tetragonal GeSiC [#119], +3% biaxial strain in the (001) plane by DFT (r2SCAN) (remark: doubtful) -> energy relative to the unstrained cell 19.95 meV/atom
CdHgSSe [Ima2], +2% biaxial strain in the (001) plane by PET-OMAD-S (machine-learned potential) -> energy relative to the unstrained cell 2.430 meV/atom, mean in-plane stress, positive in tension 0.730 GPa
double perovskite LiLa₂TaO₆, +1.2% shear strain between [100] and [010] by DFT-PBEsol -> energy relative to the unstrained cell 0.273 meV/atom, shear stress 0.573 GPa
trigonal MgZn₅Se₂Te₄ [#156], +0.75% uniaxial strain along [1-100] by DFT (r2SCAN) -> energy relative to the unstrained cell 0.271 meV/atom, uniaxial stress, positive in tension 0.475 GPa
triclinic TiSOCl₆ [#2], -3% biaxial strain in the (001) plane by rev-vdW-DF2 -> energy relative to the unstrained cell 3.154 meV/atom, mean in-plane stress, positive in tension -0.605 GPa
tetragonal Ca₃Ag₂Ga [#123], -2% biaxial strain in the (100) plane by hybrid DFT (HSE06) (remark: doubtful) -> energy relative to the unstrained cell 4.830 meV/atom
face-centered cubic Ir, +1.5% biaxial strain in the (110) plane by GFN1-xTB (tight binding) -> energy relative to the unstrained cell 9.304 meV/atom, mean in-plane stress, positive in tension 5.894 GPa
triclinic C₄Cl₄S₃ [#2], -1.5% biaxial strain in the (001) plane by rVV10 -> energy relative to the unstrained cell 0.937 meV/atom, mean in-plane stress, positive in tension -0.498 GPa
La6TiNbBi10 [P-31m], +1% biaxial strain in the (0001) plane by PET-OMAD-S (machine-learned potential) -> energy relative to the unstrained cell 1.811 meV/atom, mean in-plane stress, positive in tension 0.983 GPa
tetragonal ZrSiO₄ [#141], +2% biaxial strain in the (110) plane, other dimensions held by DFT-PBEsol -> energy relative to the unstrained cell 13.51 meV/atom, mean in-plane stress, positive in tension 9.641 GPa
bcc W, -2.25% uniaxial strain along [111] by GFN1-xTB (tight binding) -> energy relative to the unstrained cell 12.54 meV/atom, uniaxial stress, positive in tension -11.57 GPa
tetragonal Co₄PtAl₅ [#123], +1.6% biaxial strain in the (001) plane, other dimensions held by DFT (r2SCAN) (remark: doubtful) -> energy relative to the unstrained cell 8.235 meV/atom